[LAK on r2SCAN geometries] low-density a-InGaZnO₄ model with ρ = 5.53 g·cm⁻³, Zn atom (bonded to 5 O; 3.82 Å from the defect) at an O vacancy (charge +2; the missing O was bonded to 1 Ga and 3 Zn; nearest metals Ga at 2.3 Å, Zn at 2.6 Å, Zn at 3.1 Å, Zn at 3.5 Å and Ga at 3.6 Å) (remark: such values missed their lab check; a learned potential made the glass): ⁶⁷Zn quadrupole coupling constant (C_Q) = -27.3 MHz
[DFT (r2SCAN)] amorphous indium gallium zinc oxide with an atomic ratio of In:Ga:Zn = 4:1:1, Zn atom (bonded to 3 O and 1 H; to 4 O without the defect; 2.18 Å from the defect) at an O vacancy holding one H (charge +1; as H on metal; the missing O was bonded to 3 In and 1 Zn; nearest metals In at 2.0 Å, In at 2.2 Å, Zn at 2.3 Å, In at 2.4 Å and Zn at 3.2 Å) (remark: such values missed their lab check; a learned potential made the glass): ⁶⁷Zn quadrupole coupling constant (C_Q) = 37.6 MHz, EFG tensor asymmetry = 0.87
[LAK on r2SCAN geometries] amorphous indium gallium zinc oxide with an atomic ratio of In:Ga:Zn = 4:2:3, Zn atom (bonded to 4 O at 1.90 to 2.35 Å), pristine, quenched model 4 (remark: such values missed their lab check; a learned potential made the glass): ⁶⁷Zn quadrupole coupling constant (C_Q) = 31.3 MHz
[LAK on r2SCAN geometries] In-Zn-O in the amorphous phase (In:Zn at. ratio 1:3), Zn atom (bonded to 4 O; to 5 O without the defect; 3.48 Å from the defect) at interstitial H (charge +1; as a hydroxyl; nearest metals Zn at 2.3 Å, In at 2.7 Å, Zn at 2.7 Å, Zn at 2.8 Å and In at 2.8 Å) (remark: such values missed their lab check; a learned potential made the glass): ⁶⁷Zn quadrupole coupling constant (C_Q) = 40.7 MHz